Simulation summary

We ran r²SCAN+U+rVV10 on SrMn2O4 (space group C2221) and found that its formation energy is -2.39 eV per atom.

We ran HSEsol on LiBaSb (space group P63/mmc) and found that its theoretical band gap is 1.15 eV.